Formula & Symmetry & Functional & Result \\
\hline
hexagonal EuZn$_{5}$ & P6/mmm & r2SCAN meta-GGA & largest atomic moment 6.77 μB; magnetisation 0.00 T; size of the spin polarisation at Fermi level 0.0 %; lead of parallel spins over the best other order -18 meV per magnetic atom \\
hexagonal LiVCl$_{3}$ & P6$_{3}$22 & r²SCAN+U & largest atomic moment 2.45 μB; magnetisation 0.00 T; lead of parallel spins over the best other order -124 meV per magnetic atom \\